DFT results

## orthorhombic YAlSi (space group Cmcm, No. 63), neutral antisite Al on the Y sublattice (AlY), 36-atom simulation cell, with respect to the elemental phases
MS2 results
remark: doubtful: it includes the strain energy of another functional's geometry
defect formation energy: 3.25 eV

## monoclinic Mg₃Zn₂O₅ (space group C2/m, No. 12), (100) slab, t_film = 8.7 Å
DFT-PBEsol results
remark: doubtful: the gap is so narrow that the bands may be crossed or inverted
theoretical smallest direct gap: 0.114 eV

## layered LiTiO2 (space group R-3m), neutral O vacancy, 28-atom cell
DFT (r2SCAN) results
density of states within about 0.4 eV of the Fermi level: 0.386 states/eV per atom

## 4H-zinc selenide (space group P6₃mc, No. 186), (101̄0) slab, t_film = 6.9 Å
DFT (r2SCAN) results
mean distance to the nearest neighbour: 2.362 Å
distance between the film's outermost nuclei: 6.297 Å
shortest distance between two atoms: 2.305 Å

## Ge2SSe (space group P21/m), sheet, 1 layer
DFT (LDA) results
electron affinity: 3.69 eV

## NiAs-type RhBi (space group P63/mmc), (10-10) surface, 7.2 Å film
DFT-PBE results
density of states within about 0.2 eV of the Fermi level: 0.520 states/eV per atom

## monoclinic NbWReS₆ (space group Cm, No. 8), two-dimensional crystal, thickness 1 layer
PBE+D3(BJ) results
ionization energy: 5.74 eV

## HfTi3O8 (space group Pm), neutral O vacancy (site 5 of 8), 24-atom cell, from the pure elements
DFT-PBE results
defect formation energy: 5.81 eV

## WZ gallium arsenide, (101̄0) slab, t_film = 13.7 Å
DFT (r2SCAN) results
theoretical band gap: 1.22 eV
experiment: bulk GaAs (F-43m): band gap 1.42 eV (300 K, bulk)

## O3-type sodium chromium disulfide (space group R3̄m, No. 166), (112̄0) slab, t_film = 8.8 Å
HSEsol results
net moment: 0.75 μB/atom

## trigonal SiSSe (space group P3m1, No. 156), Al replacing Si (AlSi), sublattice concentration 1/9
PBEsol+D3(BJ) results
remark: doubtful: the moment doesn't fit the electron count, so bands are partly filled on this k-mesh
net spin moment of the cell: 0.751 μB
largest spin moment on one atom: 0.055 μB

## orthorhombic Si₇C (space group Amm2, No. 38), Mg replacing Si (MgSi) (site 5 of 5), sublattice concentration 1/28
DFT-PBE results
lattice constant a: 3.686 Å
lattice constant b: 7.286 Å
lattice constant c: 10.65 Å
mean distance from the doped site to its 4 nearest neighbours: 2.558 Å
change in volume per atom: 1.189 %

## trigonal MgCdHgTe₃ (space group P3m1, No. 156), Ga replacing Mg (GaMg), sublattice concentration 1/4
DFT-PBEsol results
remark: doubtful: the moment doesn't fit the electron count, so bands are partly filled on this k-mesh
net spin moment of the cell: 0.555 μB
largest spin moment on one atom: 0.114 μB

## monoclinic RbBiO₂ (space group C2/c, No. 15), (001) slab, t_film = 12.6 Å
hybrid DFT (HSE06) results
electron affinity: 1.89 eV

## β-Zr₂N₂S
HSE06@PBE results
theoretical smallest direct gap: 2.792 eV

## rhombohedral Bi₃Se₄ (space group R3̄m, No. 166)
PBE+D3(BJ) results
density of states within about 0.4 eV of the Fermi level: 0.338 states/eV per atom

## WMo2Si6 (space group C222)
DFT (r2SCAN) results
lattice constant a: 4.586 Å
lattice constant b: 7.940 Å
lattice constant c: 6.589 Å

## MgZnSe2 (space group R-3m), (10-10) surface, 6.6 Å film
DFT (r2SCAN) results
surface energy: 0.48 J/m2

## YScInN₃, (010)-cut slab, ~7 Å thick, indexed on the ordered crystal's axes
rev-vdW-DF2 results
ionization energy: 4.17 eV

## monoclinic W₂SSe₃ (space group P2/m, No. 10), two-dimensional crystal, layer count 2
HSE06@PBE results
ionization energy: 5.42 eV

## Ge3Si3P4As2, Sn substituting for As (next to 2 Ge and 1 Si) in a sheet, 1 in 6
DFT-PBEsol results
remark: doubtful
substitution energy: 1.08 eV

## monoclinic In₆Se₅S (space group Cm, No. 8)
PBE+D3(BJ) results
mean electron mass: 0.07 m_e

## cubic InSn (space group Pm3̄m, No. 221), Ge replacing In (GeIn), sublattice concentration 1/16
DFT-PBEsol results
lattice constant a: 3.722 Å
mean distance from the doped site to its 8 nearest neighbours: 3.039 Å
change in volume per atom: -0.946 %

## tetragonal Li₂GaPTe (space group P4/mmm, No. 123), (110) slab, t_film = 10.1 Å
DFT-PBEsol results
remark: doubtful
density of states within about 0.2 eV of the Fermi level: 0.270 states/eV per atom

## monoclinic WMo₃Te₃S₂Se₃ (space group Pm, No. 6)
r2SCAN+rVV10 results
volume: 21.9 Å³/atom

## Ta2O5 (space group Cmmm), (010) surface, 6.6 Å film
DFT-PBE results
electron affinity: 3.66 eV
experiment: Ta2O5 (phase not stated): electron affinity 3.2 eV

## B2 CoFe (space group Pm-3m), (110) surface, 12.1 Å film
DFT-PBE results
spin polarisation near the Fermi level: -52.82 %
largest spin moment on one atom: 2.907 μB

## orthorhombic Ca₂PtZn (space group Amm2, No. 38)
DFT-PBE results
lattice constant a: 4.351 Å
lattice constant b: 4.228 Å
lattice constant c: 10.81 Å
density: 5.690 g/cm³
mean distance to the nearest neighbour: 2.823 Å
shortest distance between two atoms: 2.575 Å

## orthorhombic GaAl₄Sb₅ (space group Imm2, No. 44), (100) slab, t_film = 4.4 Å
DFT-PBE results
remark: doubtful: it includes the strain energy of another functional's geometry
surface energy: 0.47 J/m2

## trigonal In₃AsSb₂ (space group P3m1, No. 156)
DFT-PBEsol results
volume: 32.5 Å³/atom

## cubic CoPd₃ (space group Pm3̄m, No. 221)
DFT-PBEsol results
density of states within about 0.4 eV of the Fermi level: 1.434 states/eV per atom
spin polarisation near the Fermi level: -59.52 %
largest spin moment on one atom: 2.031 μB
Drude plasma energy (mean over directions): 6.398 eV
resistivity times mean free path, ρλ (mean over directions): 5.774 10⁻¹⁶ Ω m²
energy of mixing from Pd and Co in the Fm-3m structure: 55.55 meV/atom
experiment: CoPd3 (phase not stated): ordered moment 2 μB (for Co, neutron diffraction)

## rhombohedral Zr₄CN₃ (space group R3̄m, No. 166), neutral antisite N on the C sublattice (NC), 32-atom simulation cell, with respect to the elemental phases
DFT (LDA) results
remark: doubtful: it includes the strain energy of another functional's geometry
defect formation energy: -2.42 eV